{"formula": "amorphous InGaZnO4 (a-InGaZnO4)", "case": "O atom (bonded to 1 In, 1 Ga and 2 Zn; 3.05 Å from the defect) at an O vacancy (charge +2; the missing O was bonded to 2 Ga and 1 Zn; nearest metals Ga at 2.3 Å, Zn at 2.6 Å, Ga at 3.0 Å, Ga at 3.4 Å and Zn at 3.4 Å)", "xc": "LAK on r2SCAN geometries", "remark": "such values missed their lab check; a learned potential made the glass", "quadrupole coupling C_Q of ¹⁷O [MHz]": 1.11}